Hf5CSb3 (P63/mcm); DFT (r2SCAN); modulus of rigidity: 63 GPa; E-modulus: 164 GPa